DFT results

ordered ZnTe0.25S0.75 (P-43m) | PBEsol | ΔH_mix relative to ZnTe (F-43m) and ZnS (F-43m): 53.94 meV atom⁻¹